[r2SCAN+rVV10] BaNbO₂(OH)₃ in P1: enthalpy of formation = -2.24 eV/atom
[DFT (r2SCAN)] K₄O(O₂) in C2/m: D_calc = 2.41 g/cm3, ΔE vs. competing phases = 9 meV/atom, E_coh = 2.87 eV/atom
[DFT (r2SCAN)] PrCo9Si2 in I41/amd: enthalpy of formation = -0.18 eV/atom
[DFT (r2SCAN)] Mn₂GeN₃ in Cmc2₁: D_calc = 5.33 g/cm3, E_coh = 4.49 eV/atom, DOS(E_F) = 0.082 per eV per atom
[HSE06 with spin-orbit coupling] thallium bismuth telluride in R-3m: calculated VBM–CBM gap = 0.00 eV
[DFT (r2SCAN)] Nb₃Ru₃Sb₂As in P3m1: net spin moment = 0.00 μ_B/atom
[DFT (r2SCAN)] Mn₄FeAl₈ in Immm, no spin: D_calc = 4.99 g/cm3, E_coh = 3.58 eV/atom, DOS(E_F) = 1.38 per eV per atom
[r2SCAN+rVV10] Sr₄BiBr₅ in Immm (remark: the crystal is unstable): reaction energy for loss of bromine as a solid = 3.54 eV per Br atom